MgO (space group Fm-3m), B on Mg's site next to Li on Mg's site, charge 0 / r²SCAN / Bader charge of one Mg atom 3.2 Å from the defect center 1.67 e / Bader charge of one O atom 3.2 Å from the defect center -1.64 e / Bader charge of one Mg atom 3.4 Å from the defect center 1.67 e / average net Bader charge of 2 magnesium atoms at a distance of 3.7 Å from the defect centre 1.67 e / average net Bader charge of 2 oxygen atoms at a distance of 3.9 Å from the defect centre -1.64 e / Bader charge of one Mg atom 3.9 Å from the defect center 1.67 e